DFT results

HSE06 gives a neutral Sn-on-Ti antisite in TiV2Sn (space group P42/mmc) (32-atom cell) a DOS within ~0.4 eV of EF of 0.767 states/eV per atom. PBEsol predicts that neutral antisite copper on the palladium sublattice in Al2 Cu1 Mg1 Pd2 Y3 (space group Amm2) (36-atom cell) has a DOS within ~0.4 eV of EF of 0.636 states/eV per atom. LDA gives P substituting for C (next to 2 Nb, 2 Ta and 2 Ti) in Ti2TaNbC4 (space group I4/mmm) (1 in 16) a DOS within ~0.4 eV of EF of 0.306 states/eV per atom. TPSS predicts that Ir1 O8 Ti2 W1 (space group Cmm2) has a DOS within ~0.4 eV of EF of 0.226 states/eV per atom.